Computed values

At the r2SCAN meta-GGA level, Ti2Mn2FeSn [P-3m1, No. 164] shows an energy relative to competing phases of 62 meV per atom and an electronic density of states at the Fermi level N(E_F) of 0.92 per eV per atom.
According to r2SCAN meta-GGA, Ta2MoC2 [P4/nmm, No. 129] has an average volume per atom of 12.1 A^3/atom.